Calculated properties

Crystal, Space group, Theory, Formation enthalpy [eV atom⁻¹]
monoclinic WNiRu3, No. 8, r²SCAN, 0.1
ScPd8, I4/mmm, SevenNet-0 (machine-learned potential), -0.4